DFT results

Calculations on a neutral Al vacancy (14-fold site) in Ru2CoAgAl4 (space group R-3m) (32-atom cell) with r2SCAN yield a DOS within ~0.4 eV of EF of 0.282 states/eV per atom.
With vdW-DF3-opt2, we obtain for TiNi3Si4 (space group Pmc2_1) a DOS within ~0.4 eV of EF of 0.443 states/eV per atom.
With GAM, we obtain for a neutral Zr-on-Zn antisite in Zr2PdZn2 (space group P4/mbm) (30-atom cell) a DOS within ~0.4 eV of EF of 0.748 states/eV per atom.
Calculations on Be2ZnCd2SSe4 (space group Cm) with mBEEF (remark: doubtful: it includes the strain energy of another functional's geometry) yield a mixing enthalpy with respect to Imm2 Be2Cd3SSe4 and Imm2 Be2Zn3SSe4 of 6.744 meV atom⁻¹.
With PBEsol, we obtain for Ta4IrRhNi16 (space group P-1) a shear sound speed (polycrystalline) of 2.755 km/s and a Debye temperature from elastic constants of 403.2 K.
With SG4, we obtain for a (10-10)-oriented surface of In2AlN3 (space group P-3m1) (d_slab = 8.2 Å) (remark: doubtful: it includes the strain energy of another functional's geometry) a specific surface energy of 2.1 J/m^2.
With PET-OMAD-S (machine-learned potential), we obtain for the (10-10) surface of RhB (space group P63/mmc) (11.6 Å film) a specific surface energy of 2.7 J/m^2.
With mTASK, we obtain for L12 TiPt3 (space group Pm-3m) a DOS within ~0.2 eV of EF of 0.295 states/eV per atom and a mean Fermi velocity ⟨vF⟩ of 3.209 10⁵ m/s.